Simulation summary

r²SCAN+rVV10 predicts that LiC5N2H3O4(H2O) in bilayer form (remark: this method failed a lab check: normal stiffness) has a normal stiffness of 81.4 GPa/nm.